First-principles data

formula & symmetry & case & theory & remark & result \\
\hline
stannite Cu$_{2}$ZnGeTe$_{4}$(2 1 1) surface & - & - & r²SCAN+rVV10 & - & E$_{surf}$ 0.54 J m-2 \\
PbGe$_{2}$O$_{6}$ & P$\bar{3}$1m, No. 162 & - & r²SCAN & - & enthalpy of formation -1.54 eV/atom \\
KP5 & Pnma & - & r²SCAN & - & mean atomic volume 22.9 Å³/atom \\
GeSiO4 & I-4 & - & G0W0 with the Bethe-Salpeter equation (from r²SCAN) & - & theoretical optical bandgap at the G0W0/BSE level 7.30 eV; lowest direct exciton energy (G0W0+BSE) 7.37 eV; theoretical E$_{b}$ of the optical-gap exciton 1.32 eV \\
Tl$_{4}$As$_{2}$S$_{5}$ & Cm, No. 8 & - & HSE & - & theoretical E$_{g}$ (direct) 1.91 eV \\
Rb3YF6 & P21/c & - & r²SCAN0 & without LO-TO splitting & highest Γ-point phonon frequency 469 1/cm \\
Yb2Cr2C3 & C2/m & - & r²SCAN & - & mean atomic volume 13.3 Å³/atom \\
CaHf$_{3}$N$_{4}$ & Pm$\bar{3}$m, No. 221 & spin-orbit: if heavy & the Boltzmann equation for a metal (on r²SCAN's electron-phonon coupling, with PBEsol's spin-orbit correction) & - & phonon-limited electrical resistivity at room temperature 18.30 uOhm cm; phonon-limited resistivity at room temperature along the most conductive direction (r2SCAN, with any spin-orbit correction) 18.30 uOhm cm; ratio of worst-direction to best-direction resistivity in r2SCAN, after any SOC correction 1.00; electron MFP at room temperature (r²SCAN, incl. SOC correction if any) 6.9 nm; Drude relaxation time at room temperature (r2SCAN, with any spin-orbit correction) 6.4 fs; ρ(300 K) for 8 nm × 8 nm wire (r2SCAN, SOC-corrected where applicable) 27.1 uOhm cm \\
Ag$_{2}$MgGeSe$_{4}$ & I$\bar{4}$, No. 82 & - & r²SCAN+rVV10 & - & enthalpy of formation -0.52 eV/atom \\
MgNiGe & Pnma, No. 62 & - & r²SCAN & - & G 46 GPa; elastic modulus 120 GPa \\
SrPdAu4 & P-6m2 & (21-30) surface & r²SCAN & - & E$_{surf}$ 1.02 J m-2 \\
Bi$_{3}$VO$_{7}$(0 1 $\bar{2}$) surface & P$\bar{1}$, No. 2 & - & r²SCAN+rVV10 & perhaps lowered by a distortion & E$_{surf}$ 0.65 J m-2 \\